With PBEsol on HSE06 geometries, we obtain for a pair made of substitutional C on the N site and substitutional Ge on the Al site in AlN (charge +1, spin 1/2, about Cs symmetry, nucleus: N with 4 Al at 1.86 to 1.91 Å, 3.15 Å from the atom with the most spin, mean of 2 alike) an isotropic ¹⁴N hyperfine coupling a of 1.37 MHz, an axial ¹⁴N hyperfine coupling b (A∥ = a + 2b) of 1.79 MHz and a net spin on the atom (in its Voronoi cell) of 0.033 electrons.
Calculations on Al on Hf's site next to N on O's site in HfO2 (space group Pca21) (charge +3, spin 1/2, on the O site with 3 Hf at a mean 2.10 Å, about C1 symmetry, nucleus: N with 2 O at 1.32 to 1.35 Å and 1 Al at 1.95 Å, part of the defect and with the most spin) with r²SCAN on HSE06 geometries (remark: the electron may be partly the host's own; in a test radical the isotropic part was over 25% off the all-electron value) yield an isotropic ¹⁴N hyperfine coupling a of 55.2 MHz and an axial ¹⁴N hyperfine coupling b (A∥ = a + 2b) of 35.3 MHz.
With r²SCAN on HSE06 geometries, we obtain for Be on B's site next to Si on B's site in h-BN (space group P63/mmc) (at the measured lattice, charge -1, spin 1/2, about C1 symmetry, nucleus: N with 3 B at 1.44 to 1.45 Å, 3.78 Å from the atom with the most spin) (remark: this charge is never the stable one; in a test radical the isotropic part was over 25% off the all-electron value) an isotropic ¹⁴N hyperfine coupling a of 2.73 MHz and an axial ¹⁴N hyperfine coupling b (A∥ = a + 2b) of 0.47 MHz.
Calculations on a pair made of substitutional Al on the Zr site and substitutional N on the O site in monoclinic O2Zr (charge -1, spin 1/2, on the O site with 3 Zr at a mean 2.09 Å, about C1 symmetry, nucleus: N with 1 Al at 2.00 Å and 2 Zr at 2.20 to 2.22 Å, part of the defect and with the most spin) with DD-PBE0 on HSE06 geometries (remark: this charge is never the stable one) yield an isotropic ¹⁴N hyperfine coupling a of 18.8 MHz, an axial ¹⁴N hyperfine coupling b (A∥ = a + 2b) of 37.2 MHz, a quadrupole coupling eQVzz/h of ¹⁴N of 6.10 MHz and a net spin on the atom (in its Voronoi cell) of 0.877 electrons.
Calculations on a pair made of substitutional Cd on the Ga site and substitutional Sc on the Ga site in GaN (charge 0, spin 1/2, about Cs symmetry, nucleus: N with 3 Ga at 1.95 Å and 1 Cd at 2.28 Å, with the most spin) with r²SCAN on HSE06 geometries (remark: in a test radical the isotropic part was over 25% off the all-electron value) yield an isotropic ¹⁴N hyperfine coupling a of 28.2 MHz and an axial ¹⁴N hyperfine coupling b (A∥ = a + 2b) of 20.4 MHz.
Calculations on substitutional Bi on the Si site in β-N4Si3 (space group P63/m) (charge 0, spin 1/2, about Cs symmetry, nucleus: N with 2 Si at 1.67 to 1.69 Å and 1 Bi at 2.11 Å, with the most spin, mean of 2 alike) with r²SCAN on HSE06 geometries (remark: this charge is never the stable one; in a test radical the isotropic part was over 25% off the all-electron value) yield an isotropic ¹⁴N hyperfine coupling a of 60.7 MHz and an axial ¹⁴N hyperfine coupling b (A∥ = a + 2b) of 12.1 MHz.
With PBEsol on HSE06 geometries, we obtain for N on O's site next to O on N's site in Si2N2O (space group Cmc21) (charge -1, spin 1/2, about C1 symmetry, nucleus: N with 2 Si at 1.61 to 1.62 Å, part of the defect, 4.41 Å from the atom with the most spin) (remark: this charge is never the stable one) an isotropic ¹⁴N hyperfine coupling a of 0.03 MHz, an axial ¹⁴N hyperfine coupling b (A∥ = a + 2b) of 0.16 MHz, a quadrupole coupling eQVzz/h of ¹⁴N of 0.82 MHz and a net spin on the atom (in its Voronoi cell) of 0.003 electrons.
With r²SCAN on HSE06 geometries, we obtain for a pair made of substitutional N on the O site and substitutional Y on the Zr site in tetragonal O4SiZr (space group I41/amd) (charge 0, spin 1, about Cs symmetry, nucleus: N with 1 Si at 1.78 Å, 1 Zr at 2.26 Å and 1 Y at 2.69 Å, part of the defect and with the most spin) (remark: in a test radical the isotropic part was over 25% off the all-electron value) an isotropic ¹⁴N hyperfine coupling a of 43.8 MHz and an axial ¹⁴N hyperfine coupling b (A∥ = a + 2b) of -20.4 MHz.